Simulation summary

1. amorphous SiO2 surface bearing 4.1 OH groups per nm², reaction O-[C3H9Si]* + InCp → O-In* + [C3H9Si]C5H5 (InCp = (cyclopentadienyl)indium) at a full inhibitor layer of (dimethylamino)trimethylsilane (bound by SiMe3(NMe2) + H* → SiC3H9* + C2H7N; 2.8 per nm²), less one molecule per cell,, 1.45 nm² cell, gas at 10 Pa: transition-state theory on HSE06-D3(BJ)//r2SCAN+rVV10 (remark: not checked against measurements; one patch of a glass that a learned potential made; the slab has a lower form; with estimated vibrations) log10 of the net rate per site in s⁻¹, ignoring competing reactions (150 °C) -24.1, log10 of the net rate per site in s⁻¹, ignoring competing reactions (250 °C) -19.4, log10 of the net rate per site in s⁻¹, ignoring competing reactions (350 °C) -16.1